Calculated properties

We ran PET-OMAD-S (machine-learned potential) on the Ta-W compound Ta8W in I4/mmm, no. 139 and found that its G_Hill is 30.16 GPa, its VRH-averaged elastic modulus E is 85.78 GPa, its elastic stiffness c11 is 216.2 GPa, its elastic stiffness c12 is 166.8 GPa, its elastic stiffness c13 is 165.5 GPa and its elastic stiffness c33 is 223.4 GPa.
When a neutral Tl vacancy in a sheet of RuTlOCl4 (28-atom cell) is calculated with rMS-RPBEl, the density of states N(E) averaged over approximately EF ± 0.4 eV is 0.461 states/eV per atom.